Calculated properties

formula	symmetry	case	method	remark	result
SbAl2B2As5	R3m, no. 160	-	PBEsol	-	formation energy 0.1 eV per atom
InSnSb2	Cmmm	-	RPA@r2SCAN	doubtful: it includes the strain energy of another functional's geometry	formation energy 0.0 eV per atom
Mn8SeTe7	P3m1	on the lattice of Zn8SeTe7	PBEsol	-	lowest optical phonon at the zone centre (negative if imaginary) 11.16 cm⁻¹
chalcopyrite SnZnN2	-	-	r2SCAN	without LO-TO splitting	highest zone-center phonon frequency 661 cm⁻¹